Calculated properties

formula & system & functional & remark & Bader charge averaged over the cations in cation plane 1 [e] & Bader charge averaged over the cations in cation plane 2 [e] & Bader charge averaged over the cations in cation plane 3 [e] & Bader charge averaged over the cations in cation plane 4 [e] & Bader charge averaged over the cations in cation plane 5 [e] & Bader charge averaged over the cations in cation plane 6 [e] \\
\hline
FE Hf0.5Zr0.5O2(111) (Pca2_1) between (111)-oriented rhodium plates with no voltage across them & 6 cation planes thick, ordered alloy, fcc Rh strained to fit the film, abrupt single-domain model, polarization counted from cubic fluorite, with 1/2 F added for each outermost cation at its top interface, polarized toward the top interface, planes counted from the interface that the polarization points away from & r2SCAN+rVV10 & not checked against measurements; the film became distorted at an interface & 2.59 & 2.67 & 2.67 & 2.67 & 2.67 & 2.62 \\